compound	symmetry	functional	formation energy [eV/atom]
Co6 Fe1 Ni2	#71	DFT-PBEsol	0.0